Computed values

Crystal & Space group & Theory & Result \\
\hline
In3P2As & P3m1, trigonal & GW (G0W0@PBE) & calculated smallest direct gap 0.675 eV \\
Pt4VSi3 & Pm & GGA-PBEsol & formation energy -0.53 eV/atom \\